DFT results

With a fit to the RPA's screening (on r2SCAN's bands), we obtain for trigonal Cd4Cl4CuH3O4 [P3m1] an inverse range of the screening of 1.33 Å⁻¹.
Calculations on rhombohedral InSbSe3 [R3m] (no spin) with r2SCAN+rVV10 yield a theoretical band gap of 0.7 eV. Experimentally, InSbSe3 (α, orthorhombic) has a band gap of 1.1 eV.
Calculations on triclinic HfO5Y2 [P-1] with r2SCAN yield a formation energy of -3.8 eV per atom.
Calculations on triclinic GaS3Sr [P1] with the learned potential PET-MAD, at its own relaxed structure and not DFT's yield a volume in a learned potential, at its own relaxed structure of 24.78 Å³ per atom, a formation energy in a learned potential, at its own relaxed structures of -1.367 eV per atom and an energy above rivals in a learned potential, at its own relaxed structures of 97 meV per atom.
With r2SCAN+rVV10, we obtain for triclinic Cu4O4SSe [P-1] a formation energy of -0.8 eV per atom.
With r2SCAN+rVV10, we obtain for orthorhombic Cs2MgTe2 [Ibam] a density of 4.10 g/cm³, an energy above competing phases of -32 meV/atom and a cohesive energy of 2.97 eV/atom.
Calculations on monoclinic O4OsY [P2/c] with r2SCAN yield a bulk modulus of 141 GPa.
Calculations on hexagonal Be2Mn9Nb6Zr2 [P-6m2] with r2SCAN yield a largest atomic moment of 3.06 μB, a magnetisation of 0.11 T, a size of the spin polarisation at Fermi level of 7 % and a lead of parallel spins over the best other order of -113 meV per magnetic atom.